Compound & Space group & System & Functional & Remark & Result \\
\hline
gaseous TaBr & - & name: tantalum monobromide & binary-encounter-Bethe (BEB) theory on G0W0 levels//ωB97X-D3(BJ) & not checked against measurements; a ground state's spin is unsure & electron collisional ionisation rate coefficient in a Maxwellian plasma with kT_e = 2 eV 1.6e-15 m³/s; electron collisional ionisation rate coefficient in a Maxwellian plasma with kT_e = 3 eV 7.8e-15 m³/s; electron collisional ionisation rate coefficient in a Maxwellian plasma with kT_e = 5 eV 3.3e-14 m³/s; electron collisional ionisation rate coefficient in a Maxwellian plasma with kT_e = 10 eV 1.2e-13 m³/s \\
Au & Fm$\bar{3}$m, #225 & Cl trapped at a vacancy & PBEsol on rescaled r2SCAN geometries & not checked against measurements; the small cell strains the interstitial, raising its energy & base-10 logarithm of the number of vacancies per host atom needed to bind half of the chlorine atoms at 100 °C -39.1; base-10 logarithm of the number of vacancies per host atom needed to bind half of the chlorine atoms at 400 °C -21.9; base-10 logarithm of the number of vacancies per host atom needed to bind half of the chlorine atoms at 800 °C -13.9 \\
SiH$_4$ on I-covered, Si-terminated TiSi$_2$(111) (C54 phase, I coverage 6.6 nm⁻²) & - & cell cross-section 1.36 nm^2 & r2SCAN+rVV10//rev-vdW-DF2 & the same calculation in rev-vdW-DF2 missed its lab check on clean surfaces; the surface itself rearranges; an adsorbed state may be short-lived; a pose with a barely broken bond is lower & adsorption energy difference from the bare surface (positive if weaker) -0.01 eV \\
bixbyite Sc$_2$O$_3$ & - & pair made of the Sc vacancy and N substituting for O, charge +1, C1 symmetry, local vibrational mode: the 2nd highest of 2, an asymmetric O-N-O stretch & RPBE at r2SCAN's lattice & its lab check passed, but had no case like this & ω$_{harm}$ 840 cm-1 \\
diffusion of the pair of substitutional Co and a vacancy on Si sites along the (114)[1-10] symmetric tilt grain boundary in C11b MoSi2 & - & - & DFT-PBEsol & not checked against measurements; may be too low, as the bulk's cell is small & segregation energy referenced to the identical defect in bulk MoSi$_2$ (negative values favor segregation) -5.54 eV \\
hexagonal GeO$_2$ & - & interstitial Cr atom & DFT-HSE06 & this charge state isn't settled & r$_{min}$(Cr–O), charge state q = -1 1.86 Å \\
Ta(110) (clean surface) & - & C atom (in C8H13Pt; bonded to 3 H and Pt) of reacted Pt(MeCp)Me3 (split into C8H13Pt (on Ta) and CH3 (on Ta)), adsorbate coverage of 0.81 per nm² & r2SCAN on r2SCAN+rVV10 geometries & other products may be lower & Bader charge on C in the ground state -0.17 e; QTAIM charge of C in the presence of the core hole, including the hole's charge -1.09 e; screening electrons gained by the adsorbate with the core hole (Bader count, which overstates charge transfer) 0.80 \\
ordered AlSb$_{0.5}$As$_{0.5}$ & P$\bar{4}$m2, #115 & interstitial F atom, chemically ordered alloy & r2SCAN+rVV10 with HSE06 band edges & a lower state may be missing & lowest stable charge state -1 e \\
TiAl3 & I4/mmm & dissolved Y, rich limits set by the pure elements or spontaneous vacancies, ignoring other compounds & PBEsol on r2SCAN geometries & the same calculation in r2SCAN missed its lab check & activation energy for Al-vacancy-mediated diffusion at equilibrium under Ti-rich conditions, referenced to the most stable site 2.97 eV; activation energy for Al-vacancy-mediated diffusion at equilibrium under Al-rich conditions, referenced to the most stable site 5.44 eV \\
c-BN & - & pair made of Si substituting for B and O substituting for N, charge +1, spin 1/2, about Cs symmetry, nucleus: N with 3 B at 1.56 to 1.57 Å and 1 Si at 1.69 Å, 3.09 Å from the atom with the most spin, mean of 2 alike & DD-PBE0 on HSE06 geometries & this charge is never the stable one & isotropic part of the nitrogen-14 hyperfine tensor 6.26 MHz; ¹⁴N dipolar HFCC A$_{dip}$ (A∥ = A$_{iso}$ + 2A_dip) 1.10 MHz; quadrupolar coupling constant C$_Q$ for nitrogen-14 -0.64 MHz; spin-up minus spin-down electron count in the atom's Voronoi cell 0.022 electrons \\
the aqueous reaction H2O + SiF2(OH)(GeH3) → SiF2(OH)2 + GeH4 & - & undissociated molecules at 1 mol/L in pure water, no explicit solvent & PBE0-D3(BJ)/SMD//B3LYP-D4 & checked against only a few measurements & ΔG$_{rxn}$ at 25 °C -95.1 kJ/mol \\
w-ZnO with 4.17% La and 2.08% compensating vacancies on the cation sublattice & - & zero stress, single Zn$_{45}$La$_2$O$_{48}$ SQS, lowest-energy unconstrained switching path found, 48 f.u. reversed & HSE06 on r2SCAN+rVV10 geometries & not checked against measurements & activation barrier for ferroelectric switching 42.8 meV per formula unit \\
reaction Al(CH3CH(CH2)CH3)I* → Al(CH3CH(CH2)CH3)* + I* on Al/Cu-terminated η2-CuAl(001) (axes b < c < a) & - & - & harmonic transition-state theory on optB88-vdW//rev-vdW-DF2 & the same calculation in rev-vdW-DF2 missed its lab check on barriers & log10 k$_{fwd}$ (s⁻¹) at 200 °C 10.1; log10 k$_{fwd}$ (s⁻¹) at 300 °C 10.5; log10 k$_{fwd}$ (s⁻¹) at 400 °C 10.8; log10 of the reverse rate constant in s⁻¹ at 300 °C, per site at unit coverages 9.7 \\
adsorbed Ag monomer on Cu(110) stretched biaxially by 1.5% & - & - & transition-state theory on PBEsol with r2SCAN+rVV10's prefactor & not checked against measurements & single-path hopping rate in the most favorable direction at 25 °C 2.3e+07 s⁻¹; single-path hopping rate in the most favorable direction at 100 °C 2.1e+08 s⁻¹; single-path hopping rate in the most favorable direction at 250 °C 2.8e+09 s⁻¹; single-path hopping rate in the most favorable direction at 400 °C 1.1e+10 s⁻¹ \\
alpha-Al2O3 & R-3c & Y on Al's site next to a vacancy of O, charge +2, atom: Al with 5 O at 1.76 to 1.93 Å, 2.2 Å from the defect & r2SCAN ΔSCF & such values missed their lab check, which had only other elements & Al 2p core-level binding energy shift from the defect-free crystal 0.85 eV; Al 2p BE shift due to initial-state effects, relative to the perfect lattice 0.91 eV; final-state term of the Al 2p CLS (referenced to the defect-free bulk) -0.06 eV \\
AlSb & F-43m & Rh on Al's site & DFT-HSE06 & - & most positive thermodynamically stable charge state 1 e; lowest stable charge state -2 e \\
bilayer of PtSSe (Se-Pt-S from the bottom) on GaS sliding from AbbA BcA to AbbA CaB stacking & - & site letters run upward, cations lowercase and anions uppercase, layers constrained to equal in-plane lattice constants & optB86b-vdW & not checked against measurements; sensitive to the choice of valence shells & interlayer binding energy (in AbbA CaB stacking) 19.98 meV/Å²; E$_b$ for sliding from AbbA CaB stacking 18.76 meV per unit cell; sliding barrier per area (out of AbbA CaB stacking) 1.664 meV/Å²; energy barrier for interlayer sliding away from AbbA BcA stacking 12.16 meV per unit cell; peak interlayer shear stress (out of AbbA CaB stacking) 380 MPa \\
zinc-blende AlAs & F-43m & Al on As's site, net spin 2 μB at charge 0 and 1 μB at charge -1 & HISS & such values missed their lab check & structural relaxation energy of the q = 0 state from the atomic positions of the q = -1 state 0.31 eV; Huang–Rhys factor in charge state 0, starting from the geometry of charge state -1 13; ħω_eff, charge state q = 0, along the 0/-1 configuration coordinate 23 meV; structural relaxation energy of the q = -1 state from the atomic positions of the q = 0 state 0.33 eV; Huang–Rhys factor in charge state -1, starting from the geometry of charge state 0 12; ħω_eff, charge state q = -1, along the 0/-1 configuration coordinate 26 meV \\
GaAs (F-43m) with Al on 1.56% of the Ga sites (3.4×10²⁰ cm⁻³) & - & periodic array of neutral dopants, at the undoped r2SCAN lattice, no spin-orbit coupling & LAK on r2SCAN geometries & not checked against measurements & host-band free-carrier density normalised to the dopant density 0.00 \\
α-quartz SiO$_2$(10$\bar{1}$0) with 7.6 vicinal silanols per nm² & - & Zr atom (bonded to 4 Cl, and to O of the surface) of intact adsorbed ZrCl4, adsorbate coverage of 0.76 per nm² & r2SCAN on r2SCAN+rVV10 geometries & - & Bader charge on Zr in the ground state 2.40 e; QTAIM charge of Zr in the presence of the core hole, including the hole's charge 2.34 e; screening electrons gained by the adsorbate with the core hole (Bader count, which overstates charge transfer) 0.13 \\
wurtzite GaN co-doped with Sr (8.33% of cation sites) and Ge (8.33% of cation sites) & - & zero stress, single Ga$_{40}$Sr$_4$Ge$_4$N$_{48}$ SQS, lowest-energy unconstrained switching path found, 48 f.u. reversed & DFT-PBEsol & not checked against measurements & activation barrier for ferroelectric switching 83.6 meV per formula unit \\
aminated monoclinic HfO2(001), with 3.8 bridging NH2 and 3.8 bridging OH per nm² & - & C atom (bonded to H and 2 C; one of 3 alike) of intact adsorbed pyridine, coverage 0.95 per nm² & r2SCAN ΔSCF on r2SCAN+rVV10 geometries & not checked against measurements; the surface is metastable, as it has a lower form; less sure, as electrons probably drifted into a level that the hole pulls down & C 1s core-electron binding-energy shift relative to C bonded to H and 2 C in pyridine vapor, mean over 3 such atoms -0.50 eV; final-state (screening) part of the C 1s shift (relative to C bonded to H and 2 C in gaseous pyridine, a mean over 3 such atoms) -1.13 eV \\
reaction Ir(CH2CHCHCH2)(Cp)* → Ir(CH2CHCHCH2)* + (Cp)* on Ir(211) precovered with 5.5 H per nm² & - & cell cross-section 1.82 nm^2 & optB88-vdW//rev-vdW-DF2 & the same calculation in rev-vdW-DF2 missed its lab check on clean surfaces' barriers; the barrier may be far too high, as the path may not begin at the reactant's lowest pose; DFT didn't follow the whole path & activation energy from the adsorbed reactant 1.56 eV; E$_{TS}$ − E(gas-phase reactant) -1.73 eV \\
NbAs & I4$_1$md, #109 & free-standing 2.95 nm thick (001) film, 20 atomic layers thick, inequivalent surfaces, Nb-terminated top covered by an ordered nitrogen overlayer at 8.3 atoms nm⁻², T = 300 K, current ∥ the more conductive in-plane ⟨100⟩ axis & DFT-r2SCAN & not checked against measurements; for the clean film: magnetic here, unlike the bulk, perhaps spuriously & ballistic conductance relative to the clean film along the same crystal direction 1.30 \\
amorphous InGaZnO_x (In/Ga/Zn molar ratio 2/3/1) & - & H atom (neighbours In at 1.98 Å (which has 5 O), In at 2.13 Å (4 O), In at 2.40 Å (4 O); nearest O at 2.59 and 2.71 Å) at an O vacancy holding one H (charge +1; as H on metal; the missing O was bonded to 3 In; nearest metals In at 2.0 Å, In at 2.1 Å, In at 2.4 Å, Ga at 3.1 Å and Zn at 3.3 Å) & LAK on r2SCAN geometries & such values missed their lab check, which had only other elements; a learned potential made the glass & C_Q (e²qQ/h) of ²H -0.027 MHz; quadrupole asymmetry parameter η 0.37 \\
ZB InP & - & pair made of O substituting for P and N substituting for P, charge +1, Cs symmetry, local vibrational mode: the 3rd highest of 6, shared by the defect's N and O & DFT-r2SCAN & the structure may be metastable in r2SCAN & isotopic shift in harmonic frequency on replacing the defect's ¹⁴N with ¹⁵N -4.6 cm-1; harmonic wavenumber shift Δν on substituting ¹⁸O for ¹⁶O at the defect's oxygen site -2.6 cm-1 \\
3C-SiC & F$\bar{4}$3m, #216 & S substituting for C, 1 × 10²⁰ cm⁻³ defects in the +1 charge state, 1 unpaired electron each, excluding scattering by free carriers & r2SCAN + T-matrix and Boltzmann transport & this method missed its lab check on dopants that give free carriers; leaves out scattering by the defect's spin or reorientation; sensitive to a small gap between the defect's levels & mean phonon-defect scattering rate at 2 THz (mass perturbation only) 0.035 ns⁻¹; mean phonon-defect scattering rate at 3 THz (mass perturbation only) 0.19 ns⁻¹; mean phonon-defect scattering rate at 4 THz (mass perturbation only) 0.71 ns⁻¹; mean phonon-defect scattering rate at 6 THz (mass perturbation only) 5.7 ns⁻¹; mean phonon-defect scattering rate at 8 THz (mass perturbation only) 30 ns⁻¹; mean phonon-defect scattering rate at 12 THz (mass perturbation only) 17 ns⁻¹ \\
bare Ru(0001) & - & surface Ru atom (bonded to H and 9 Ru; level with the adsorbate-free surface's top heavy atom) beside intact adsorbed Pt(MeCp)Me3, coverage 0.99 per nm² & PBEsol ΔSCF on r2SCAN+rVV10 geometries & its lab check passed, but had no case like this; partly dissociated, with a bond stretched by over 18%; at best metastable, as a reacted form is lower & Ru 3d5/2 binding energy (referenced to the Fermi level, calibrated to one measured line) 279.73 eV; Ru 3d5/2 BE shift from the substrate signal -0.27 eV \\
the reactant complex of the gas-phase protolysis Ti(N(CH3)2)3Cp + HCOOH → Ti(N(CH3)2)3(HCOO) + CpH & - & singlet & ωB97X-D3(BJ) & - & hydrogen–carbon distance for the bond that the reaction forms 2.91 Å; MBO(H–C) for the bond formed during the reaction 0.00 \\
amorphous SiOCN (hydrogen content 11 at.%, cell composition Si$_{40}$O$_{40}$N$_{18}$C$_{10}$H$_{14}$) & - & reaction Si-C + HCl → Si-Cl + H-C of one molecule with one Si-C bond, before reaction, with the molecule sitting by one 1.88 Å bond taken as typical, where the attacked silicon bonds to 2 O and 2 C and the departing carbon to 2 H and 2 Si, making angles of 106°, 107° and 120° with the bond & r2SCAN+rVV10 & the glass is a bond-switching model & net atomic charge on the attacked Si (Bader) 3.00 e; QTAIM charge of the leaving C atom -1.47 e; net Bader charge on the reacting molecule's Cl -0.44 e; AIM charge on the hydrogen atom being transferred 0.41 e \\
β-Ga$_2$O$_3$ & C2/m, #12 & pair made of the O vacancy and N substituting for O, O sites with 3 Ga ligands, mean bond length 1.91 Å, and 4 Ga ligands, mean bond length 2.01 Å, net spin moment 0 μB when the charge is +1 and 1 μB when it is 0, metastable geometry at charge +1 & HISS & one charge is never the lowest (negative U); one vibration describes it poorly; the host also self-traps holes; from an extrapolated curve; such barriers missed their lab check, and real ones can be far lower & Marcus activation energy for hole capture by the defect in charge state 0 0.42 eV \\
bilayer of α-In2Se3-type In2Te3 (fourfold side down) on α-In2Se3-type In2Te3 (fourfold side up) in AcBbA AbBcA stacking & - & stacking listed bottom to top, anions in uppercase & DFT (LDA) & not checked against measurements; a layer's own planes slip at some shifts, so it may keep its form only by symmetry & relative energy (AcBbA BcCaB stacking taken as zero) 108.93 meV per unit cell; distance from the top atomic plane of the lower layer to the bottom atomic plane of the upper layer 4.080 Å \\